triclinic Ge$_3$O$_2$Se$_4$ in P1, No. 1 by DFT-r2SCAN -> calculated energy gap 1.66 eV
orthorhombic Mo$_2$Ta in Cmcm, No. 63 by HISS -> calculated energy gap 0.00 eV
trigonal AlAs$_6$In$_5$ in P3m1, No. 156 by r²SCAN+rVV10 -> calculated energy gap 0.43 eV
tetragonal Br$_2$Cl$_4$K$_2$Mn in I4/mmm, No. 139, +2.4% biaxial strain parallel to (001), zero out-of-plane strain by DD-r²SCANH -> calculated energy gap 2.21 eV
trigonal Cd$_2$MgSTe$_2$ in P3m1, No. 156 by DFT-HSE06 -> calculated energy gap 1.58 eV
orthorhombic indium oxide (In$_2$O$_3$) in Pbcn, No. 60, +3% (010) biaxial strain by PBE0-1/3 -> calculated energy gap 3.79 eV; vs expt.: unstrained In2O3 (phase not stated): optical gap 3.7 eV (direct)
trigonal AlInSb$_2$ in P3m1, No. 156, +4.5% (11$\bar{2}$0) biaxial strain by DFT-r2SCAN -> calculated energy gap 0.00 eV
Au2SiSb in R-3m by DFT-HSE06 -> calculated energy gap 0.00 eV
Cs2H2FCl3 in Fmm2, +2.4% uniaxial strain along [100], other dimensions held by MN12-L -> calculated energy gap 4.03 eV
Ba2SrS3 in P-3m1 by evGW0@r²SCAN -> calculated energy gap 4.04 eV
MgHfN2 in I41/amd by HSE12 -> calculated energy gap 2.11 eV
rock-salt InP in Fm-3m by HSE12s -> calculated energy gap 0.00 eV; vs expt.: InP (sphalerite, F-43m): band gap 1.35 eV (at Γ)